We ran PET-OMAD-S+D3(BJ) (machine-learned potential) on V_N^0 (site 4 of 4) in Sc6AlN7 in C2/m, no. 12 (42-atom cell, chemical potentials of the pure elements) and found that its formation energy E_f is 3.51 eV. We ran PET-OMat-S (machine-learned potential) on V_Bi^0 in Ti6Bi2As in P31m, no. 157 (27-atom cell, chemical potentials of the pure elements) and found that its formation energy E_f is 2.64 eV.